Calculated properties

## orthorhombic Sb2Se3, two-dimensional structure, 2 monolayers
r2SCAN+D3(BJ) results
cleavage energy: 0.45 J/m²

## ordered SnS1.5Se0.5 in Pm, two-dimensional structure, 1 layer thick
DFT-LDA results
remark: doubtful: it includes the strain energy of another functional's geometry
cleavage energy: 0.18 J/m²

## MoPI in P63mc, sheet, 3 layers
rev-vdW-DF2 results
cleavage energy: 1.00 J/m²

## InSbSeTe2 in R3m, two-dimensional structure, 2 monolayers
PBE+D3(BJ) results
cleavage energy: 0.48 J/m²

## tetragonal BiOCl in P4/nmm, two-dimensional structure, 3 monolayers
PBE+D3(BJ) results
cleavage energy: 0.44 J/m²

## InTe in P63/mmc, two-dimensional structure, 3 monolayers
PET-MAD-S 1.6+D3(BJ) (machine-learned potential) results
cleavage energy: 0.30 J/m²

## α-SnO in P4/nmm, two-dimensional structure, 2 monolayers
r2SCAN+rVV10 results
cleavage energy: 0.52 J/m²

## HfSeTe in P3m1, two-dimensional structure, 3 monolayers
PBE+D3(BJ) results
cleavage energy: 0.48 J/m²

## TiSn2Se6 in C2/m, two-dimensional structure, 1 layer thick
PBE+D3(BJ) results
cleavage energy: 0.41 J/m²

## NbWS2Se2 in Cm, two-dimensional structure, 2 monolayers
PBE+D3(BJ) results
cleavage energy: 0.66 J/m²

## ZrSSe in P-3m1, sheet, 1 layer
rev-vdW-DF2 results
cleavage energy: 0.34 J/m²

## SnPtS2Se2 in C2/m, two-dimensional structure, 1 layer thick
PBE+D3(BJ) results
cleavage energy: 0.45 J/m²

## InSbSTe2 in R3m, sheet, 3 layers
PBE+D3(BJ) results
remark: doubtful
cleavage energy: 0.37 J/m²

## beta-GaSe, two-dimensional structure, 2 monolayers
DFT-LDA results
cleavage energy: 0.14 J/m²

## CdCl2-type CoCl2, two-dimensional structure, 1 layer thick
r2SCAN+rVV10 results
cleavage energy: 0.22 J/m²

## WTe2 in Pmn21, two-dimensional structure, 1 layer thick
PBE+D3(BJ) results
cleavage energy: 0.57 J/m²

## HfSn2S5Se in Cm, two-dimensional structure, 2 monolayers
PET-OMat-S+D3(BJ) (machine-learned potential) results
cleavage energy: 0.35 J/m²

## ordered GeS0.5Se0.5 in P21/m, two-dimensional structure, 4 monolayers
rVV10 results
cleavage energy: 0.51 J/m²

## In4TeSeS2 in Cm, two-dimensional structure, 3 monolayers
SevenNet-l3i5+D3(BJ) (machine-learned potential) results
cleavage energy: 0.25 J/m²

## AgBiOCl2 in Cmcm, two-dimensional structure, 1 layer thick
PET-MAD-S 1.6+D3(BJ) (machine-learned potential) results
cleavage energy: 1.02 J/m²

## BiSbSeTe2 in R3m, two-dimensional structure, 2 monolayers
PET-OMat-S+D3(BJ) (machine-learned potential) results
cleavage energy: 0.40 J/m²

## NaBiCl4 in C2/m, two-dimensional structure, 2 monolayers
PBE+D3(BJ) results
cleavage energy: 0.18 J/m²

## BiSbSe2Te in R3m, two-dimensional structure, 2 monolayers
r2SCAN+D3(BJ) results
cleavage energy: 0.33 J/m²

## monoclinic MoTe2, two-dimensional structure, 1 layer thick
PBE+D3(BJ) results
cleavage energy: 0.59 J/m²

## ordered Hf0.5Zr0.5S2 in P2/m, two-dimensional structure, 2 monolayers
PET-OMat-S+D3(BJ) (machine-learned potential) results
cleavage energy: 0.43 J/m²

## GeBi2Te4 in R-3m, two-dimensional structure, 2 monolayers
rVV10 results
cleavage energy: 0.41 J/m²

## CrOCl in Pmmn, sheet, 2 layers
rev-vdW-DF2 results
cleavage energy: 0.23 J/m²

## orthorhombic GeSe, two-dimensional structure, 2 monolayers
optB88-vdW results
remark: doubtful
cleavage energy: 0.51 J/m²

## ordered In0.5Ga0.5S in R3m, two-dimensional structure, 2 monolayers
PBE+D3(BJ) results
cleavage energy: 0.30 J/m²

## ZrSnS2Se2 in Pm, sheet, 1 layer
r2SCAN+D3(BJ) results
cleavage energy: 0.30 J/m²

## LiAuI4 in P21/c, two-dimensional structure, 2 monolayers
r2SCAN+D3(BJ) results
cleavage energy: 0.26 J/m²

## ordered GaTe0.5Se0.5 in R3m, two-dimensional structure, 3 monolayers
PBE+D3(BJ) results
cleavage energy: 0.33 J/m²